aqueous [Fe(C6H4O2)2]²⁻ ion, square planar, quintet, ligand bound by 4 phenolic O; ligand, in any protonation state: catecholate by ωB97M-V/SMD//B3LYP-D4 with no outer waters → net atomic charge of iron from intrinsic atomic orbitals 1.33 e, mean intrinsic atomic orbital charge per catecholate ligand -1.67 e, integrated spin density on Fe 3.72